DFT results

orthorhombic ordered Hf$_{0.5}$Zr$_{0.5}$O$_{2}$(100) surface [Pmmn], 3.6 Å slab / PBE / mean NN distance: 1.994 Å / height difference between the highest and lowest nuclei in the film: 1.920 Å / shortest interatomic contact: 1.990 Å
face-centered cubic platinum(111) surface, 20.5 Å slab / MEAM (force field) / E$_{surf}$: 1.71 J m-2 [experimental value: Pt (Fm-3m): mean surface energy 2.28 J/m² (solid at melting point)]
GaAlInN3 [P3m1], C substituting for N (next to 3 Ga and 3 In), 8.33% C / PBE (remark: doubtful) / cell spin magnetic moment: 0.249 μ_B / maximum local spin moment: 0.041 μ_B
In2GaPSb2 [Imm2] / PBE / cell parameter a: 4.410 Å / cell parameter along the b axis: 13.34 Å / lattice constant c: 6.250 Å / crystallographic density D$_{x}$: 5.181 g/cc / mean NN distance: 2.600 Å / shortest interatomic contact: 2.530 Å
GaSc3O6 [R-3], neutral Sc vacancy (site 2 of 2), 40-atom cell, from the pure elements / r²SCAN+rVV10 (remark: doubtful: it includes the strain energy of another functional's geometry) / formation energy: 13.33 eV
monoclinic ordered ScZnAl$_{0.5}$In$_{0.5}$O$_{4}$ [Cm] / PBE (remark: doubtful) / m$_{h}$* (harmonic average over directions): 0.877 m_0
rock salt scandium nitride [Fm$\bar{3}$m], neutral N vacancy, N-rich case, periodic cell with 32 atoms / PBEsol / formation energy: 3.57 eV
monoclinic Ag$_{3}$Au(001) surface [C2/m], 14.7 Å slab / PBE (remark: doubtful: it includes the strain energy of another functional's geometry) / E$_{surf}$: 0.83 J m-2